Simulation summary

crystal, symmetry, method, bulk modulus K [GPa], measured
V6TaN7, #148, MACE-MPA-0 (machine-learned potential), 222, -
NbTaN2, #174, PET-OMat-S (machine-learned potential), 293, -
Ni3Co4Mn, #115, MEAM (force field), 191, -
cubic diamond (carbon), -, WC, 429, bulk modulus 450 GPa (diamond)